compound  space group  theory  theoretical band gap [eV]
Pb4Cd2S3Se3  C2/m  DD-r²SCANH  1.0